Computed values

* FePt2Zn (space group P4/mmm), +1.2% biaxial strain in the (001) plane: DFT-r2SCAN cell volume per atom 14.3 Å³ per atom
* Ru3Cu2Si5 (space group R-3m, no. 166): DFT-r2SCAN enthalpy of formation -0.13 eV per atom
* FePt3Pd8 (space group P2/m): PET-OMat-S (machine-learned potential) cell volume per atom 15.1 Å³ per atom
* SrNi2Si2 (space group I4/mmm, no. 139): SevenNet-0 (machine-learned potential) modulus of rigidity (Hill average) 30.34 GPa, modulus of elasticity (Hill average) 80.52 GPa, elastic constant C11 139.7 GPa, elastic constant C12 55.18 GPa, elastic constant C13 56.54 GPa, elastic constant C33 94.09 GPa